Calculated properties

GaP(110)/Sr interface; r2SCAN with HSE06 band edges (remark: this method failed a lab check: a barrier's change between two contacts on one III–V crystal; this method failed a lab check: a barrier's change between two nitrides or other such compounds on Si or Ge); electron barrier height: 1.07 eV; hole barrier height: 1.16 eV
1L-MoS2/1L-GaSe; r2SCAN+rVV10 with HSE06 band edges; conduction band step from the bottom layer to the top layer: -0.788 eV
monoclinic Y2SiO5(11-1)/cubic Pd(111); r2SCAN+rVV10 (remark: this method missed its lab check); film ε_∞,zz (z along the surface normal): 3.34
tetragonal MgGeP2(101) with a tetragonal AgGaS2(101) overlayer, lattice match 2; r2SCAN+rVV10 (remark: this method missed its lab check); valence band step from the substrate to the film: -0.27 eV; conduction band step from the substrate to the film: -0.37 eV
hexagonal La(0001)/trigonal MgO2H2(0001); r2SCAN+rVV10 (remark: this method failed a lab check: work of separation); interface separation energy: 0.55 J/m^2
AlGaN2(10-10)/RhSi interface; r2SCAN with HSE06 band edges (remark: this method failed its lab check); electron barrier height: 1.86 eV; hole barrier height: 2.32 eV
1L-SiH/1L-Cu2WS4; r2SCAN+rVV10; binding energy E_b: 7.81 meV/Å²; interlayer distance: 2.601 Å; interface dipole barrier: -0.003 eV
InP/In0.375Al0.5Ga0.125As heterostructure, pseudomorphic on InP(001); HSE06 + SOC; conduction band step from the first layer to the second layer: 0.220 eV; valence band step from the second layer to the first layer: -0.229 eV; calculated E_g(first layer): 1.384 eV; calculated E_g(second layer): 1.375 eV
Ga2O3(100) (β-gallia structure) with a Rh(001) overlayer; r2SCAN+rVV10; interfacial distance: 2.17 Å
amorphous HfO2–crystalline PtRu interface, with 4.5 O/nm² at the interface; r²SCAN (remark: a learned potential made the glass; this method failed its lab check); WF_eff: 5.558 eV
amorphous ZrO2–Zn3Ni interface; r²SCAN (remark: a learned potential made the glass); work function of the separated electrode: 4.069 eV; unrelaxed work of adhesion: 1.006 J/m^2
cubic La2Zr2O7(110)/cubic Mo(110); r2SCAN+rVV10 (remark: an idealized interface; this method failed its lab check); reciprocal of the frozen-ion interface capacitance per unit area: 2.2 m²/F; added EOT (electronic response only): 0.8 Å
cubic LiCl(100) with a monoclinic V2O5(001) overlayer; r2SCAN+rVV10 with HSE06 band edges; valence band step from the substrate to the film: -1.78 eV; conduction band step from the substrate to the film: -6.84 eV
monolayer HfSe2 on Co(0001); r2SCAN+rVV10 with HSE06 band edges (remark: this method failed a lab check: a barrier's change between two contacts, against spectra); electron barrier height: 0.213 eV; hole barrier height: 0.923 eV
amorphous Al2O3–largely disordered BaRu interface, with 2 O/nm² at the interface; r²SCAN (remark: a learned potential made the glass); work function of the separated electrode: 2.482 eV; unrelaxed work of adhesion: 2.396 J/m^2
trigonal PtSe2(0001)/hexagonal LaSeF(0001); r2SCAN+rVV10; closest atomic contact across the interface: 2.82 Å; potential step due to the interface dipole: 0.59 eV